DFT results

When the Hf-Co-Sn compound HfCo₂Sn (Fm3̄m) (constrained to the TiCo₂Sn lattice) is calculated with rSCAN, the net spin moment is 0.5 Bohr magnetons per atom. In experiments on unstrained HfCo2Sn (Heusler, Fm-3m), the saturation moment per atom is 0.393 μB.

We ran MS0 on Zr3Co8In (P3m1) (spins ferromagnetic) and found that its net spin moment is 0.6 Bohr magnetons per atom.

When RbH3Cu2S2O10 (C2/m) is calculated with B3PW91 (remark: not the ground state), the net spin moment is 0.1 Bohr magnetons per atom.

We ran LDA (VWN) on the Fe-In compound Fe₃In (P6₃/mmc) (parallel magnetic moments) and found that its net spin moment is 1.6 Bohr magnetons per atom.

When the Fe-Cu-Al compound FeCuAl (P4/nmm) (parallel magnetic moments) is calculated with DFT-PBEsol, the net spin moment is 0.6 Bohr magnetons per atom.

When the Mn-Fe-Co-Ni compound MnFe₈Co₃Ni₄ (P4mm) is calculated with DFT-PBEsol (remark: doubtful), the net spin moment is 1.4 Bohr magnetons per atom.

When the copper cadmium tin oxide Cu₂CdSnO₄ (Imm2) is calculated with DFT-PBEsol (remark: not the ground state), the net spin moment is 0.1 Bohr magnetons per atom.

We ran DFT-PBEsol on the Fe-Pt-Pd-Ni compound Fe₅PtPdNi (Amm2) ((001) biaxial strain, ε_∥ = +1%, ε_⊥ = 0) and found that its net spin moment is 1.8 Bohr magnetons per atom.

We ran DFT-HSE06 on the gadolinium potassium selenide GdKSe₂ (R3̄m) (constrained to the GdTlSe₂ lattice) and found that its net spin moment is 1.8 Bohr magnetons per atom.

When the Co-Pt-Ni compound Co₅Pt₂Ni (R3m) is calculated with DFT-r2SCAN, the net spin moment is 1.3 Bohr magnetons per atom.

When C14H16Cu2N8S4 (P-1) (at 0.5 GPa) is calculated with PBEsol+SOC, the net spin moment is 0.0 Bohr magnetons per atom.

When the Pt-Fe-Co-Ni compound PtFe₂CoNi (P4mm) is calculated with HISS, the net spin moment is 1.9 Bohr magnetons per atom.

When the Zr-Co compound ZrCo₅ (F4̄3m) (-2.4% uniaxial deformation along [111]) is calculated with DFT-PBEsol, the net spin moment is 1.1 Bohr magnetons per atom.

When Fe4CoIn2 (R-3m) (+1.5% uniaxial strain along [0001]) is calculated with PBEsol+SOC, the net spin moment is 1.4 Bohr magnetons per atom.

When the Ta-Ru-Co-Ga compound TaRuCoGa (F4̄3m) ((111) biaxial strain, ε_∥ = +2%, ε_⊥ = 0) is calculated with HISS, the net spin moment is 0.2 Bohr magnetons per atom.

When MnRhAsO (Pmmn) (spins up-down-up-down) is calculated with DFT-PBEsol, the net spin moment is 0.0 Bohr magnetons per atom.

When BaRhSeO₆ (P312) is calculated with DFT-PBEsol, the net spin moment is 0.1 Bohr magnetons per atom.

We ran DFT-r2SCAN on the barium iron oxide Ba₂Fe₂O₅ (P4/mmm) (parallel magnetic moments) and found that its net spin moment is 1.0 Bohr magnetons per atom.

When MnCo2Fe8 (C2/m) is calculated with DFT-PBEsol, the net spin moment is 2.1 Bohr magnetons per atom.

When the niobium tin vanadium sulfide Nb₂SnVS₈ (Pmm2) is calculated with r2SCAN+D3(BJ) (remark: doubtful), the net spin moment is 0.2 Bohr magnetons per atom.

When the Ir-Co-Al compound Ir₂CoAl₄ (P4/mmm) (constrained to the Cu₂CoAl₄ lattice) is calculated with MS1, the net spin moment is 0.1 Bohr magnetons per atom.

We ran HSE12s on Co3Pd2Pt3 (P3m1) and found that its net spin moment is 1.0 Bohr magnetons per atom.

We ran DFT-PBEsol on Rb2PuO2Cl4 (C2/m) and found that its net spin moment is 0.2 Bohr magnetons per atom.

When the cobalt copper oxide CoCuO₄ (I4₁md) is calculated with DFT-PBEsol, the net spin moment is 0.3 Bohr magnetons per atom.

When the rubidium iron fluoride RbFeF₆ (R3̄m) (constrained to the RbRuF₆ lattice) is calculated with DFT-HSE06, the net spin moment is 0.4 Bohr magnetons per atom.

When the Fe-Co-Ni compound FeCo₁₀Ni (Pmm2) (P = 5 GPa) is calculated with HSEsol, the net spin moment is 1.8 Bohr magnetons per atom.

We ran BEEF-vdW on CrGeF4 (C2/c) (at 3 GPa) and found that its net spin moment is 0.7 Bohr magnetons per atom.

When the thallium nickel aluminum fluoride TlNiAlF₆ (P312) is calculated with mTASK, the net spin moment is 0.2 Bohr magnetons per atom.

We ran BEEF-vdW on the Ti-Fe-Co compound Ti₄FeCo₃ (P4/mmm) and found that its net spin moment is 0.3 Bohr magnetons per atom.

When TaNbVWTe8 (Cm) (+4.5% biaxial strain in the (100) plane) is calculated with DFT-HSE06, the net spin moment is 0.2 Bohr magnetons per atom.

When MnAu2Ga (Fm-3m) is calculated with rSCAN, the net spin moment is 1.1 Bohr magnetons per atom.

When FePdCu2 (I-4m2) is calculated with DFT-HSE06, the net spin moment is 0.9 Bohr magnetons per atom.